r2SCAN run on Ti₂ZrO₆ [P4₂/mnm, tetragonal] finished: volume per atom = 11.2 Å3/atom
RPBE run on Zr3Cd3O [Fd-3m], compare: mixture finished: bandgap computed using the RPBE functional = 0.00 eV
HSE06 run on anti-Ruddlesden-Popper Ca₄P₂O finished: theoretical direct gap Eg^dir = 2.30 eV
r²SCAN+rVV10 run on La3AuO [Pm-3m], (211) surface finished: E_vac − EF = 2.73 eV
HSE06 run on ZnMg₄O₅ [R3̄m, rhombohedral] finished: volume per atom = 9.4 Å3/atom
r²SCAN+rVV10 run on SnGe2As3 [C2/m] finished: volume per atom = 25.1 Å3/atom
r2SCAN run on Ga₂Ag₆Ca [P4/mmm, tetragonal], (102) surface finished: r2SCAN energy change on adsorption of NH₃ without dissociation = -0.87 eV
r²SCAN+rVV10 run on Sn₅S₆ [C2/m, monoclinic] finished: ρ = 4.88 g/cm3, formation energy with respect to competing phases = 91 meV/atom, cohesive energy per atom = 3.68 eV/atom, DOS at EF = 0.31 per eV per atom
r2SCAN run on Ru₂Y₇Te₂ [Imm2, orthorhombic] finished: shear modulus = 33 GPa, Young modulus = 86 GPa
PBEsol run on Sc5Pb3 [P63/mcm], (10-10) surface finished: E_vac − EF = 4.38 eV
r2SCAN run on BiHgSb [P3m1, trigonal], (0001) surface finished: surface energy = 0.22 J m-2
r²SCAN, against HSE06's band edges run on ZrPbO₃ [Pbam, orthorhombic], scandium atom occupying a zirconium lattice site (Sc_Zr) finished: ionization energy of the deepest defect level, measured from the nearer band edge = 0.37 eV, EA − EV = 0.37 eV